Simulation summary

Formula; Space group; System; experiment; Functional; Result
Ca4PtN3; Amm2; -; -; r²SCAN+rVV10; "density ρ 4.21 g/cm3; cohesive energy per atom 4.55 eV per atom; electronic density of states at the Fermi level N(E_F) 0.183 per eV per atom"
InSn2ICl4; I4/mcm; -; -; r2SCAN meta-GGA; "hole density-of-states effective mass 1.02 m0; energy separation to the next band at the valence band maximum 0.26 eV; minimum VB1–VB2 splitting over states near the VBM 0.13 eV; ratio of the larger to the smaller of the average electron and hole effective masses 2.06; heavier-carrier mean m* 0.61 m0"
Ca3NiN; Pm-3m; -; -; r2SCAN meta-GGA; "density ρ 2.94 g/cm3; energy above the lowest-energy combination of other phases 223 meV per atom; cohesive energy per atom 3.50 eV per atom; electronic density of states at the Fermi level N(E_F) 0.40 per eV per atom"
Rb2LiGdCl6; Fm-3m; -; -; time-dependent LDA; main EELS peak energy (TDDFT) 21.7 eV
B2 LaMg; Pm-3m; -; -; PBEsol, Reuss's bound at 300 K; PBEsol-calculated K_Reuss at room temperature 35 GPa
MoO3·H2O; P2_1; -; H2MoO4 (phase not stated): density 3.112 g/cm³; r²SCAN+D4; "density ρ 3.71 g/cm3; energy above the lowest-energy combination of other phases 7 meV per atom"
InBN2; R-3m; -; -; HSE06 hybrid DFT; theoretical energy band gap 3.1 eV
Li2BaPd2; P4/mmm; -; -; DFT (PBEsol); total magnetic moment per atom 0.0 μB/atom
ScTeI; P21/m; -; -; r²SCAN+D4; "minimum VB1–VB2 splitting over states near the VBM 0.02 eV; effective hole mass m_h* along the direction of smallest mass 0.45 m0; hole effective mass in the heaviest direction 1.16 m0; energy separation to the next band at the valence band maximum 0.09 eV; average in-plane hole effective mass 0.64 m0; absolute CBM offset between spin channels 0.00 eV"
AcBiBr; Cmcm; -; -; r²SCAN+rVV10; "solar-weighted absorptance of a planar surface 61 %; localized surface plasmon resonance quality factor −ε_1/ε_2 at 633 nm 0.00; reflectance at 633 nm 37 %"
ThNiAsN; P4/nmm; -; -; r²SCAN+rVV10; formation energy per atom -1.3 eV per atom
BaSi2B2O8; P-3c1; -; -; DFT (PBEsol); total magnetic moment per atom 0.0 μB/atom
beta-CdC2O4; -; -; -; r²SCAN+rVV10; total (electronic + ionic) dielectric constant 7
TaO2I; Cmcm; temperature: 300; -; r²SCAN+rVV10; "κ_lat along the highest-conductivity axis (T = 300 K, r2SCAN+rVV10) 20.6 W/(m K); lattice contribution to the thermal conductivity at room temperature (directional average, single isotope per element, r2SCAN + BTE) 12.66 W/(m K); four-phonon scattering fraction for heat-carrying modes at room temperature from the Boltzmann transport equation with r2SCAN 12 %; κ-weighted median phonon MFP (r2SCAN, BTE, 300 K) 41.4 nm; κ_lat along the a axis at room temperature from the phonon Boltzmann equation in r2SCAN 20.58 W/(m K); lattice thermal conductivity along the b axis at room temperature (BTE, r2SCAN) 1.32 W/(m K)"
Zn3ScAlO6; R3m; -; -; HSE06 hybrid DFT; theoretical energy band gap 3.9 eV
CaZn3Ga2; Cmmm; -; -; r2SCAN meta-GGA; total magnetic moment per atom 0.0 μB/atom